{"compound": "B31 NiSi", "method": "DFT (r2SCAN)", "density of states within about 0.2 eV of the Fermi energy [states/eV per atom]": 0.245}
{"compound": "Y3Sc2InN6", "system": "(010) film, about 7 Å thick ({110} on the underlying tetragonal axes), with Ga for the outermost Y", "method": "DFT-PBE", "⟨d_NN⟩ [Å]": 2.228, "thickness t measured between outermost atomic centres [Å]": 4.615, "shortest interatomic distance between a substituted site and the remainder of the film [Å]": 2.138}
{"compound": "rhombohedral ordered GaSe0.5S0.5", "space_group": "R3m, no. 160", "system": "neutral interstitial S (S_i), supercell size: 52 atoms", "method": "hybrid DFT (HSE06)", "theoretical maximum bandgap in the neighbourhood of the Fermi energy [eV]": 1.879, "theoretical HOMO-LUMO gap [eV]": 1.879}
{"compound": "orthorhombic Sn8AuPt", "space_group": "C222, no. 21", "method": "DFT-PBEsol", "density of states within about 0.2 eV of the Fermi energy [states/eV per atom]": 0.391}
{"compound": "TaWS2Se2", "space_group": "P3m1", "system": "neutral W-on-Ta antisite, 24-atom cell, from the pure elements", "method": "PET-MAD-S 1.6 (machine-learned potential)", "remark": "doubtful: it includes the strain energy of another functional's geometry", "formation enthalpy [eV]": 0.72}
{"compound": "IrO2", "space_group": "P42/mnm", "method": "DFT-PBE", "lattice parameter a [Å]": 4.540, "lattice parameter c [Å]": 3.189, "measured": "a = 4.49, c = 3.14 Å (rutile)"}
{"compound": "monoclinic GaPt", "space_group": "C2, no. 5", "method": "DFT-PBEsol", "mean atomic volume [Å³/atom]": 16.8}
{"compound": "trigonal ordered In0.5Al0.5N", "space_group": "P3m1, no. 156", "system": "neutral vacancy on the Al sublattice (VAl), 36-atom supercell, referenced to the pure elements", "method": "MACE-MPA-0 (machine-learned potential)", "formation enthalpy [eV]": 7.96}
{"compound": "(110)-oriented orthorhombic PdPtFe2 surface", "space_group": "Pmmm, no. 47", "system": "d_slab = 6.5 Å", "method": "WC", "density of states within about 0.2 eV of the Fermi energy [states/eV per atom]": 0.826, "degree of spin polarisation around E_F [%]": -69.45, "maximum atom-resolved spin moment [μ_B]": 3.097}
{"compound": "trigonal Ge11AsSi4", "space_group": "P3m1, no. 156", "system": "large pair separation", "method": "DFT (LDA)", "remark": "doubtful: it includes the strain energy of another functional's geometry", "pair binding energy (negative = bound) [eV]": 0.035}
{"compound": "(110)-oriented tetragonal SiTe2 surface", "space_group": "I-42d, no. 122", "system": "d_slab = 11.1 Å", "method": "PBE0@PBE", "theoretical E_g (direct) [eV]": 2.304}
{"compound": "OsPtO4", "space_group": "Cmmm", "method": "AM05", "density of states within about 0.2 eV of the Fermi energy [states/eV per atom]": 0.510}
{"compound": "(110)-oriented rutile MgF2 surface", "space_group": "P42/mnm, no. 136", "system": "d_slab = 9.8 Å", "method": "DFT (LDA)", "conduction band minimum below the vacuum level [eV]": 3.31}
{"compound": "(111)-oriented bcc Fe surface", "system": "d_slab = 4.0 Å", "method": "PBE+rVV10L", "magnetization M [μ_B/atom]": 2.64}
{"compound": "AgP2VSe6", "space_group": "C2", "method": "PBE+D3(BJ)", "density of states within about 0.2 eV of the Fermi energy [states/eV per atom]": 0.474, "degree of spin polarisation around E_F [%]": 99.81, "maximum atom-resolved spin moment [μ_B]": 1.902}
{"compound": "orthorhombic ordered TiNCl0.5Br0.5", "space_group": "Pmm2, no. 25", "system": "substitutional S on the Br site (SBr), 1/4 substitution", "method": "PBE+D3(BJ)", "remark": "doubtful", "total magnetization of the cell [μ_B]": 0.389, "maximum atom-resolved spin moment [μ_B]": 0.148}
{"compound": "(100)-oriented β-AlGaO3 surface", "system": "d_slab = 17.9 Å", "method": "HSE06@PBE", "valence band maximum below the vacuum level [eV]": 8.44}
{"compound": "Ga3AlP2As2", "space_group": "P3m1", "system": "neutral Ga-on-As antisite (site 2 of 2), 32-atom cell, from the pure elements", "method": "DFT (LDA)", "remark": "doubtful: it includes the strain energy of another functional's geometry", "formation enthalpy [eV]": 1.54}
{"compound": "tetragonal Hf4N3", "space_group": "I4/mmm, no. 139", "method": "DFT-PBE", "density of states within about 0.2 eV of the Fermi energy [states/eV per atom]": 0.448}
{"compound": "rhombohedral TiNaO2", "space_group": "R3m, no. 160", "method": "DFT (LDA)", "density of states within about 0.4 eV of the Fermi energy [states/eV per atom]": 0.481}
{"compound": "RhPtPb4", "space_group": "Cmme", "system": "(110) surface, 7.6 Å film", "method": "DFT-PBE", "workfunction [eV]": 3.92}
{"compound": "(110)-oriented tetragonal ordered Ta0.5Nb0.5Ru surface", "space_group": "P4/mmm, no. 123", "system": "d_slab = 6.4 Å", "method": "DFT-PBEsol", "density of states within about 0.2 eV of the Fermi energy [states/eV per atom]": 0.830}
{"compound": "rhombohedral NiO", "space_group": "R-3m, no. 166", "system": "neutral interstitial O (O_i), supercell size: 28 atoms", "method": "DFT-PBEsol", "largest displacement magnitude among host-lattice atoms [Å]": 0.704}
{"compound": "orthorhombic Sn2HfGeO8", "space_group": "Imm2, no. 44", "system": "neutral antisite Hf on the Sn sublattice (HfSn) (site 1 of 2), 36-atom supercell, referenced to the pure elements", "method": "DFT (r2SCAN)", "remark": "doubtful", "formation enthalpy [eV]": -6.07}
{"compound": "orthorhombic RuTiCa2Ba2O8", "space_group": "Amm2, no. 38", "method": "DFT-PBE", "formation energy [eV per atom]": -2.50}
{"compound": "trigonal NiCo2Si6", "space_group": "P-3m1, no. 164", "system": "substitutional In on the Si site (InSi) (next to 1 Co and 3 Ni), In doping level: 16.7%", "method": "DFT-PBE", "density of states within about 0.4 eV of the Fermi energy [states/eV per atom]": 0.347}
{"compound": "ZnSe", "system": "film with its surfaces parallel to the (110) planes, about 8 Å thick, with tellurium in place of the outermost selenium", "method": "revPBE", "theoretical E_g (direct) [eV]": 1.807}
{"compound": "BN", "system": "(10-10) film, about 9 Å thick, with In for the outermost B", "method": "SCAN", "valence band maximum below the vacuum level [eV]": 4.54}
{"compound": "hexagonal ordered NbS1.5Se0.5", "space_group": "P-6m2, no. 187", "system": "neutral vacancy on the Nb sublattice (VNb) (site 1 of 3), supercell size: 36 atoms", "method": "optB88-vdW", "remark": "doubtful", "density of states within about 0.4 eV of the Fermi energy [states/eV per atom]": 0.700}
{"compound": "ZrNiSi2", "space_group": "Pmn21", "method": "PET-OMat-S (machine-learned potential)", "min. optical phonon freq. at Γ (imag. as negative) [cm-1]": 105.4}
{"compound": "WSSe", "space_group": "Pm", "system": "sheet, 3 layers", "method": "PBE+D3(BJ)", "remark": "doubtful", "conduction band minimum below the vacuum level [eV]": 3.33}
{"compound": "GaAl3As3Sb", "space_group": "R3m", "system": "neutral As-on-Ga antisite, 32-atom cell, from the pure elements", "method": "DFT-PBE", "remark": "doubtful: it includes the strain energy of another functional's geometry", "formation enthalpy [eV]": 1.69}